{"formula": "monoclinic Ba3LaS4", "sg": "No. 13", "case": "neutral V_Ba (site 3 of 3), 32-atom cell, μ_i = μ_i(pure element)", "xc": "HSE", "remark": "doubtful: it includes the strain energy of another functional's geometry", "formation energy E_f [eV]": 2.36}
{"formula": "tetragonal Cd7Se5Te2", "sg": "No. 119", "case": "neutral V_Te, 28-atom cell, μ_i = μ_i(pure element)", "xc": "MACE-MPA-0 (machine-learned potential)", "formation energy E_f [eV]": 2.32}
{"formula": "MnVP2O8F2", "sg": "P-1", "case": "neutral O vacancy (site 2 of 4), 28-atom cell, from the pure elements", "xc": "r²SCAN+rVV10", "remark": "doubtful: it includes the strain energy of another functional's geometry", "formation energy E_f [eV]": 2.58}
{"formula": "La3PSe2", "sg": "C2/m", "case": "neutral Se-on-P antisite, 36-atom cell, from the pure elements", "xc": "r²SCAN", "formation energy E_f [eV]": -0.56}
{"formula": "trigonal TiNbCAs", "sg": "No. 164", "case": "neutral C_Ti, 32-atom cell, μ_i = μ_i(pure element)", "xc": "r²SCAN+rVV10", "formation energy E_f [eV]": 7.52}
{"formula": "tetragonal FeRh2Pt", "sg": "No. 123", "case": "neutral Rh_Pt, 32-atom cell, μ_i = μ_i(pure element)", "xc": "BEEF-vdW", "remark": "doubtful: it includes the strain energy of another functional's geometry", "formation energy E_f [eV]": 0.22}
{"formula": "cubic Si", "sg": "No. 206", "case": "neutral O_i, 32-atom cell, μ_i = μ_i(pure element)", "xc": "WC", "remark": "doubtful: it includes the strain energy of another functional's geometry", "formation energy E_f [eV]": -2.88}
{"formula": "C15 ZrFe2", "sg": "No. 227", "case": "neutral V_Zr, 24-atom simulation cell, Fe-rich chemical potentials", "xc": "MACE-MPA-0 (machine-learned potential)", "formation energy E_f [eV]": 2.00}